First-principles data

Q: What does r2SCAN give for orthorhombic MgPPd2 (Pnma)?
A: The number of electrons in occupied 4d states per Pd atom is 9.3, the barycentre of the filled part of the Pd 4d band referenced to the Fermi energy is -3.62 eV, the number of electrons in occupied 3p states per P atom is 3.9 and the barycentre of the filled part of the P 3p band referenced to the Fermi energy is -4.82 eV.

Q: What does r2SCAN give for orthorhombic Nb3Sn2Ta3 (Pmm2)?
A: The number of electrons in occupied 5d states per Ta atom is 4.0, the barycentre of the filled part of the Ta 5d band referenced to the Fermi energy is -1.85 eV, the number of electrons in occupied 4d states per Nb atom is 4.3, the barycentre of the filled part of the Nb 4d band referenced to the Fermi energy is -1.83 eV, the number of electrons in occupied 5s states per Sn atom is 1.2 and the barycentre of the filled part of the Sn 5s band referenced to the Fermi energy is -8.47 eV.

Q: What does r2SCAN give for orthorhombic Ag6Au5Sb (Immm)?
A: The number of electrons in occupied 4d states per Ag atom is 9.9, the barycentre of the filled part of the Ag 4d band referenced to the Fermi energy is -4.75 eV, the number of electrons in occupied 5d states per Au atom is 9.8, the barycentre of the filled part of the Au 5d band referenced to the Fermi energy is -4.38 eV, the number of electrons in occupied 5s states per Sb atom is 1.8 and the barycentre of the filled part of the Sb 5s band referenced to the Fermi energy is -9.53 eV.

Task: estimate the r2SCAN+rVV10 result for orthorhombic Ba3Se2Te (Immm).
Answer: number of electrons in occupied 5p states per Ba atom 6.0, mean energy of the filled barium 5p states measured from the valence band edge -12.27 eV, number of electrons in occupied 5s states per Te atom 1.8, mean energy of the filled tellurium 5s states measured from the valence band edge -9.14 eV, number of electrons in occupied 5p states per Te atom 5.4 and mean energy of the filled tellurium 5p states measured from the valence band edge -0.85 eV

Task: estimate the r2SCAN result for Y3Ge2S (Immm).
Answer: number of electrons in occupied 4d states per Y atom 2.0, barycentre of the filled part of the Y 4d band referenced to the Fermi energy -2.23 eV, number of electrons in occupied 4s states per Ge atom 1.4, barycentre of the filled part of the Ge 4s band referenced to the Fermi energy -7.68 eV, number of electrons in occupied 4p states per Ge atom 3.1 and barycentre of the filled part of the Ge 4p band referenced to the Fermi energy -1.26 eV

Q: What does r2SCAN give for YMgAg (Pnma)?
A: The number of electrons in occupied 4d states per Y atom is 2.3, the barycentre of the filled part of the Y 4d band referenced to the Fermi energy is -1.62 eV, the number of electrons in occupied 4d states per Ag atom is 9.8 and the barycentre of the filled part of the Ag 4d band referenced to the Fermi energy is -5.42 eV.

Task: estimate the r2SCAN result for hexagonal Ba3CdO9Ru2 (P6_3/mmc).
Answer: number of electrons in occupied 5p states per Ba atom 5.9, mean energy of the filled barium 5p states measured from the valence band edge -11.44 eV, number of electrons in occupied 4d states per Cd atom 9.9, mean energy of the filled cadmium 4d states measured from the valence band edge -7.02 eV, number of electrons in occupied 4d states per Ru atom 5.6 and mean energy of the filled ruthenium 4d states measured from the valence band edge -4.11 eV

Task: estimate the r2SCAN+U result for cubic Ba2MnO6Sn (Fm-3m).
Answer: number of electrons in occupied 5p states per Ba atom 5.9, mean energy of the filled barium 5p states measured from the valence band edge -9.97 eV, number of electrons in occupied 3d states per Mn atom 4.8, mean energy of the filled manganese 3d states measured from the valence band edge -3.95 eV, number of electrons in occupied 5s states per Sn atom 0.6 and mean energy of the filled tin 5s states measured from the valence band edge -6.94 eV